Within r2SCAN+rVV10, a surface W atom (bonded to 10 W, and to O of the adsorbate; level with the adsorbate-free surface's top heavy atom; one of 2 alike) beside intact adsorbed acetone on clean W(110) surface (adsorbed at a surface density of 0.88 × 10¹⁴ per cm²) is found to have a min. W-W bond distance of 2.67 Å, a d_max(W–W) of 3.18 Å and a W–O(ads) bond length of 2.12 Å.